Simulation summary

HSE06 predicts that CaCeK2Te4 in No. 10 has a calculated band gap Eg of 1.20 eV. HSE06 predicts that Br4GaNa in No. 62 has a calculated band gap Eg of 4.78 eV. GW (G₀W₀@r2SCAN) gives Ba3O5Sc2Te in No. 123 a calculated band gap Eg of 3.46 eV. HSE06 gives AgCl6LiPu in No. 163 a calculated band gap Eg of 1.96 eV.